First-principles data

* Al$_2$SSe$_2$ (Imm2), neutral missing sulfur atom, supercell of 45 atoms: CAM-B3LYP calculated largest E$_g$ near the Fermi energy 6.225 eV, calculated energy gap between occupied and unoccupied states 6.225 eV
* Ga8P7As (Fmm2), Ge substituting for P (site 3 of 3), 1 in 14: TASK calculated largest E$_g$ near the Fermi energy 1.753 eV, calculated energy gap between occupied and unoccupied states 0.000 eV
* Y$_2$CI$_2$ (R-3m), silicon substituting for carbon, substitution level 1/7: mBEEF calculated largest E$_g$ near the Fermi energy 0.895 eV, calculated energy gap between occupied and unoccupied states 0.895 eV
* MnCO3 (P2/c, monoclinic), Ge substitutional on C, site fraction 1/6: HSE06 (remark: not the ground state; doubtful: the cell isn't fully relaxed) calculated largest E$_g$ near the Fermi energy 4.110 eV, calculated energy gap between occupied and unoccupied states 4.110 eV, total spin moment m$_s$ of the cell 30 μB, maximum local spin moment 4.446 μB